First-principles data

[DFT (LDA)] TaV(100) slab (#65), 6.4 Å film: density of states within about 0.2 eV of the Fermi level = 1.674 states/eV per atom
[DFT-PBEsol] ordered W0.5Mo0.5Se1.5Te0.5 (#156), Ta(W), 1 in 4: calculated widest gap near the Fermi level = 0.272 eV, calculated gap between filled and empty levels = 0.000 eV
[DFT-HSE06] InGaAl4P4As2 (#5): calculated band gap = 2.08 eV
[PBE+D3(BJ)] 2H-WSe2 (#194), vanadium atom occupying a W lattice site, under -0.5% of biaxial strain in the (0001) plane, 25% V: lattice constant a = 3.264 Å, lattice constant c = 12.68 Å, mean distance from the doped site to its 6 nearest neighbours = 2.469 Å, change in volume per atom = -1.050 %
[DFT (LDA)] MoAlSi(0001) slab (#153), 6.6 Å film (remark: doubtful: it includes the strain energy of another functional's geometry): surface energy = 2.51 J/m2
[PET-OMat-S+D3(BJ) (machine-learned potential)] ordered Mg0.5Zn0.5Se (#156), v(Se)[0] (next to 1 Mg and 3 Zn), 36-atom cell, from the pure elements: formation energy = 3.81 eV
[PBE+D3(BJ)] Fe2AsCl (#99): formation energy = -0.07 eV/atom
[PET-OMat-S (machine-learned potential)] ordered SnS0.75Se0.25 (#6) (remark: doubtful: it includes the strain energy of another functional's geometry): formation energy = -0.45 eV/atom
[DFT (LDA)] ordered TiTa0.5Nb0.5Ru2 (#166), W(Nb), 1 in 4 (remark: doubtful: it includes the strain energy of another functional's geometry): substitution energy = 1.12 eV
[DFT-PBE] Al3BN4 (Cmc21), Ge substituting for B, 1 in 8: substitution energy = 3.16 eV
[DFT-PBEsol] ordered Ga0.5Al0.5N(11-20) slab (#160), 9.4 Å film: mean distance to the nearest neighbour = 1.863 Å, distance between the film's outermost nuclei = 7.984 Å, shortest distance between two atoms = 1.794 Å
[DFT-PBE] ordered Zr1.5Ti0.5N (#38): bulk modulus = 179 GPa
[DFT-PBE] Zn3SSe2(11-20) slab (#156), 6.0 Å film: electron affinity = 3.75 eV
[DFT-PBE] YSc2Al2N5 (Immm): hole mass (harmonic mean over directions) = 0.397 m_e
[DFT (LDA)] SnCSi (#156): calculated gap between filled and empty levels = 0.119 eV
[LDA+U] CrOCl (#59), 2D sheet, 3 layers: net magnetic moment = 1.00 μB/atom